formula, symmetry, system, functional, remark, result
ordered In0.125Al0.875N, "Cm, No. 8", "Al-site Zr, ordered-alloy cell, site 4b, N coordination number 4, mean interatomic distance to these N atoms 1.90 Å", HSE06, -, "distance from the Zr atom to its nearest neighbour, N (charge +1) 2.03 Å; displacement of the Zr atom from the lattice site (charge +1) 0.08 Å; distance from the Zr atom to its nearest neighbour, N (charge 0) 2.05 Å; displacement of the Zr atom from the lattice site (charge 0) 0.22 Å"
adsorbate-free Mo (110) facet, -, "C atom (bonded to 2 H and 2 C) of intact adsorbed Si(nPr)Cl3, surface coverage 0.89 nm⁻²", RPBE ΔSCF on r²SCAN+rVV10 geometries, "not checked against measurements; at best metastable, as a reacted form is lower", "core-level C 1s binding-energy shift (relative to C bonded to 2 H and 2 C in gaseous Si(nPr)Cl3, after adding the adsorbate-free surface's work function) -1.16 eV"
β-Si3N4, -, "B-B pair (B_{Si}–B_{Si}), ground-state structure at each charge state q", DD-r²SCAN, the pair may not be bound; not checked against measurements, "lowest principal value of the elastic dipole (positive if it expands the crystal) (charge -2, Fermi level at the valence band top) -22.8 eV; middle principal value of the elastic dipole (positive if it expands the crystal) (charge -2, Fermi level at the valence band top) -21.8 eV; highest principal value of the elastic dipole (positive if it expands the crystal) (charge -2, Fermi level at the valence band top) -21.4 eV"
the gas-phase dissociative electron attachment e⁻ + AsH(CF3) → AsH + CF3⁻, -, -, CCSD(T)//ωB97X-D3(BJ), not checked against measurements, thermochemical threshold energy at 0 K 0.69 eV